| Crystal | Method | Result |
|---|---|---|
| GaAs1−xSbx (x = 0.0625)–GaAs1−xPx (x = 0.6875) heterointerface, (001) orientation, at the in-plane lattice constant of AlAs | HSE06+SOC | electron barrier from the first layer into the second 0.236 eV; hole barrier from the first layer into the second 0.264 eV; computed first layer's gap 1.12 eV; computed second layer's gap 1.62 eV |
| InxAl1−xN (x = 0.25)–InxAl1−xN (x = 0.125) heterointerface, (0001) orientation, at the in-plane lattice constant of GaN | HSE06+SOC | electron barrier from the first layer into the second 0.570 eV; computed first layer's gap 3.57 eV; computed second layer's gap 4.34 eV |
| GaAs–InxAl1−xP (x = 0.375) heterointerface, (001) orientation, at the in-plane lattice constant of GaAs | HSE06+SOC | electron barrier from the first layer into the second 0.0392 eV; hole barrier from the first layer into the second 0.798 eV; computed first layer's gap 1.30 eV; computed second layer's gap 2.14 eV |
| β-(AlxGa1−x)2O3 (x = 0.75)–β-Al1.5In0.25Ga0.25O3 heterointerface, (−201) orientation, at the in-plane lattice constant of β-AlGaO3 | a dielectric-dependent hybrid+SOC | electron barrier from the first layer into the second -0.255 eV; computed first layer's gap 6.93 eV; computed second layer's gap 6.39 eV |